DFT results

Pt2NiZn in I4/mmm, (100) surface, 9.7 Å film; r2SCAN; average nearest-neighbor distance ⟨d_NN⟩ 2.610 Å; geometric slab thickness excluding atomic radii 7.959 Å; smallest interatomic separation 2.588 Å